Calculations on P substituting for Te in a sheet of PtTe2 (4.17% P) with LDA yield a WF of 4.79 eV.
With PET-OMat-S+D3(BJ) (machine-learned potential), we obtain for ordered CdAl₁.₅Ga₀.₅Se₄ (C2, monoclinic) an isotropic aggregate VS of 2.094 km/s and an elastic Debye temperature θD of 236.2 K.